DFT results

Within optB88-vdW//rev-vdW-DF2, the reaction Ru(CH2CHCHCH2)(PhEt)* → Ru(cyclo[C(CHCH3)CHCHCHCHCH])(CH2CHCHCH2)* + H* on Ru(0001) precovered with 7.5 O per nm² (1.59 nm² cell, PhEt: ethylbenzene) (remark: the same calculation in rev-vdW-DF2 missed its lab check on clean surfaces' barriers; an adsorbate's ring lies on the surface, and has nearly left its metal; an adsorbed state may be short-lived) is found to have a transition-state energy relative to the adsorbed reactant of 0.41 eV.

CH2C(O)CHC(O)O* dissociation to CHC(O)CHC(O)O* + H* at the (100) surface of rhodium was studied in optB88-vdW//rev-vdW-DF2 (remark: the same calculation in rev-vdW-DF2 missed its lab check), where its transition-state energy relative to the adsorbed reactant equals 0.88 eV.

the reaction Ir(EtCp)(cod)* → Ir(cyclo[CCH2CH2CHCHCH2CH2CH])(EtCp)* + H* on Ir(211) precovered with 7.7 NH per nm² (1.82 nm² cell, cod: 1,5-cyclooctadiene) was studied in optB88-vdW//rev-vdW-DF2 (remark: the same calculation in rev-vdW-DF2 missed its lab check on clean surfaces' barriers; an adsorbed state may be short-lived), where its transition-state energy relative to the adsorbed reactant equals 1.04 eV.